a (010)-oriented monoclinic CuBaSiTe3 surface in No. 7 was studied in DFT-r2SCAN, where its surface formation energy equals 0.25 J/m2. Within DFT-r2SCAN, a (111)-oriented tetragonal Zr2HfSi2 surface in No. 127 is found to have a surface formation energy of 2.13 J/m2. tetragonal LaCaSi4 in No. 119 was studied in DFT-r2SCAN, where its phonon-limited resistivity at 300 K along the most conductive direction (r2SCAN) equals 21.79 μΩ cm. CdAl4As4S in Cm was studied in DFT-r2SCAN, where its ΔEf equals -0.62 eV/atom.